NbTi₃C₄ (R3̄m, rhombohedral); r2SCAN (remark: doubtful: it includes the strain energy of another functional's geometry); ΔH_f: -0.96 eV atom⁻¹